Simulation summary

With HSE06, we obtain for a neutral silicon-site vacancy (site 5 of 8) in rhombohedral SnGe$_2$Si$_4$ [No. 160] (42-site supercell) (remark: doubtful: a label or description may not fit the structure that was computed) a computed highest occupied to lowest unoccupied eigenvalue gap of 0.000 eV.

Calculations on Bi4Se2S [C2/m] with r²SCAN+D3(BJ) yield a cell length a of 7.320 Å, a b lattice parameter of 4.226 Å, a lattice parameter c of 13.76 Å, a theoretical density of 8.133 g/cm3, a mean nearest-neighbour (NN) spacing of 2.926 Å and an average distance from Se to its 3 nearest neighbors of 2.876 Å. Measurements on Bi4Se2S (laitakarite, R-3m) find a density of 8.12 g/cm³.

Calculations on a (110) slab of cubic Sc$_2$CoGa [No. 225] (9.0 Å thin film) with HSE06 (remark: not the ground state) yield a mean density of states in a window of roughly ±0.2 eV centred on E$_F$ of 0.259 states/eV per atom, a spin polarization ratio near the Fermi energy of -21.13 % and a largest on-site spin moment of 1.797 μB.

With PET-MAD-S 1.6 (machine-learned potential), we obtain for the neutral nitrogen interstitial in triclinic TaW [No. 2] (tungsten-rich, 32 atoms/cell) a formation energy of -2.0 eV.

With TASK, we obtain for delafossite CuAlO2 [R-3m] a computed width of the largest electronic gap close to E$_F$ of 2.677 eV and a computed highest occupied to lowest unoccupied eigenvalue gap of 2.677 eV.

Calculations on a (100) slab of tetragonal BaPd$_2$P$_4$ [No. 139] (10.2 Å thin film) with PBEsol yield an E$_{vac}$ − E$_F$ of 4.3 eV.

Calculations on a (100) slab of orthorhombic Ca$_2$IrPdZn [No. 44] (8.3 Å thin film) with HSE06 (remark: doubtful) yield a mean density of states in a window of roughly ±0.2 eV centred on E$_F$ of 0.260 states/eV per atom.

Calculations on a (110) slab of orthorhombic InGeI$_3$ [No. 63] (12.4 Å thin film) with PBEsol yield a conduction band minimum below the vacuum level of 3.8 eV.

With r²SCAN, we obtain for a (100) slab of tetragonal Pb$_3$Sn$_2$SSe$_4$ [No. 139] (6.4 Å thin film) a surface energy σ of 0.5 J m⁻².

With r²SCAN, we obtain for arsenic-site phosphorus in rhombohedral CuGeAsS [No. 160] (x_P = 12.5%) a mean density of states in a window of roughly ±0.4 eV centred on E$_F$ of 0.091 states/eV per atom.

With MACE-MPA-0 (machine-learned potential), we obtain for trigonal bismuth oxide [No. 159] a formation energy of -1.3 eV per atom. Experiment gives Bi2O3 (monoclinic, P21/c) a formation enthalpy of -574 kJ/mol (298 K).

With N12, we obtain for a (010) slab of monoclinic Cd$_4$ZnTe$_5$ [No. 8] (9.0 Å thin film) an ionization energy of 5.0 eV.

With PBEsol, we obtain for monoclinic KPO$_2$H$_2$ [No. 15] a computed width of the largest electronic gap close to E$_F$ of 4.944 eV and a computed highest occupied to lowest unoccupied eigenvalue gap of 4.944 eV.

With HSE06, we obtain for orthorhombic La$_4$Ti$_2$N$_4$Te$_3$S [No. 38] a theoretical density of 6.410 g/cm3, a mean nearest-neighbour (NN) spacing of 2.475 Å, a cell length a of 5.837 Å, a b lattice parameter of 5.834 Å, a lattice parameter c of 17.07 Å and a ⟨d$_{NN}$⟩ for S of 2.419 Å.

With HSE06, we obtain for a (10-10) slab of rhombohedral In$_3$Se [No. 166] (5.7 Å thin film) a mean density of states in a window of roughly ±0.2 eV centred on E$_F$ of 0.261 states/eV per atom.

With HSE06, we obtain for a neutral tantalum-on-niobium antisite defect (site 1 of 5) in monoclinic TaNb$_5$V$_2$C$_4$ [No. 6] (24-site supercell) a mean density of states in a window of roughly ±0.4 eV centred on E$_F$ of 0.289 states/eV per atom.

With r²SCAN, we obtain for the (110) surface of Co2NiGa3 [P4/mmm] (3.9 Å film) an E$_{vac}$ − E$_F$ of 4.6 eV.

With rVV10, we obtain for monoclinic TeAsI [No. 11] a reciprocal of the direction-averaged inverse hole effective mass of 0.484 m_0, a VRH shear modulus G of 10.98 GPa, a polycrystalline Young's modulus (Hill) of 28.51 GPa and a Poisson's ratio (Voigt–Reuss–Hill average) of 0.299.

Calculations on Ga9Al6P3As10Te2 [P1] (close pair) with SevenNet-0+D3(BJ) (machine-learned potential) (remark: doubtful: a label or description may not fit the structure that was computed) yield a pair interaction energy E$_{int}$ (negative values indicate attraction) of 0.153 eV.

Calculations on orthorhombic SrZnSb$_2$ [No. 62] with HSE06 yield a computed E$_{gap}$ of 0.0 eV.

With SevenNet-l3i5 (machine-learned potential), we obtain for a (100) slab of tetragonal YbCr$_2$Si$_2$ [No. 139] (7.4 Å thin film) a surface energy σ of 1.7 J m⁻².

Calculations on titanium-site tin (site 1 of 4) in tetragonal Ti$_8$CN$_4$ [No. 115] (1/16 substitution) with r²SCAN+rVV10 yield a substitution energy of 5.3 eV.

Calculations on Bi substituting for Sb (site 3 of 3) in Sr2Pd3CuSb4 [P-4m2] (1 in 16) with HSE06 yield a mean density of states in a window of roughly ±0.4 eV centred on E$_F$ of 0.329 states/eV per atom.

Calculations on monoclinic Hf$_7$TiIr$_4$ [No. 8] (near configuration) with HSE06 (remark: doubtful: it includes the strain energy of another functional's geometry) yield a pair interaction energy E$_{int}$ (negative values indicate attraction) of -0.567 eV.

Calculations on a (11-20) slab of trigonal V$_2$CoNi$_2$Si$_4$ [No. 156] (3.8 Å thin film) with BLYP yield a net magnetic moment μ of 0.5 Bohr magnetons per atom.

Calculations on monoclinic In$_5$GaAs$_2$Sb$_4$ [No. 8] with r²SCAN yield an average distance from As to its 4 nearest neighbors of 2.663 Å.

Calculations on a neutral rhodium-on-nickel antisite defect in orthorhombic Rh$_3$Ni [No. 47] (32-site supercell) with r²SCAN yield a mean density of states in a window of roughly ±0.4 eV centred on E$_F$ of 1.482 states/eV per atom.

Calculations on a (001) slab of cubic PtPS [No. 198] (8.7 Å thin film) with PBEsol yield an E$_{vac}$ − E$_F$ of 5.3 eV.

Calculations on scandium-site titanium in cubic ScPdNiGa [No. 216] (1/8 substitution) with WC yield a mean density of states in a window of roughly ±0.4 eV centred on E$_F$ of 0.611 states/eV per atom.

Calculations on oxygen-site chlorine in monoclinic H$_2$Cu$_3$O$_2$F$_4$ [No. 14] (1/8 substitution) with BEEF-vdW (remark: not the ground state; doubtful: the moment doesn't fit the electron count, so bands are partly filled on this k-mesh) yield a total magnetization of the cell of 10.23 μB and a largest on-site spin moment of 0.671 μB.

Calculations on a neutral selenium-site vacancy (6-fold site) in a sheet of Sb$_3$Se$_4$ (28-site supercell) with HSE06 (remark: doubtful: the average over energy may be far from the value at the Fermi level itself, and can even change the other way) yield a mean density of states in a window of roughly ±0.4 eV centred on E$_F$ of 0.118 states/eV per atom.

Calculations on a (001) slab of orthorhombic W$_2$Mo [No. 63] (6.7 Å thin film) with LDA yield an E$_{vac}$ − E$_F$ of 4.7 eV.